When an ordered monolayer of the thiol C11H22S (R-SH → RS* + ½ H2, R = undec-10-enyl) on bare (111)-oriented copper surface (molecules packed at 4.55 per nm², 1 to a cell) is calculated with optB88-vdW on rev-vdW-DF2 geometries (remark: not checked against measurements; without the metal adatoms that real thiolates bind), the reaction energy per molecule relative to the uncoated surface and gas-phase molecules (negative = favorable) is -2.28 eV.
We ran rev-vdW-DF2 on an ordered monolayer of the amine C12H27N (R-NH2 → RNH2*, R = dodecyl) on clean α-Al₂O₃(0001) surface (molecules packed at 3.41 per nm², 2 to a cell) (remark: not checked against measurements) and found that its reaction energy per molecule relative to the uncoated surface and gas-phase molecules (negative = favorable) is -2.64 eV and its monolayer formation energy per unit area from the uncoated surface and the gas (negative if favourable) is -9.0 eV/nm².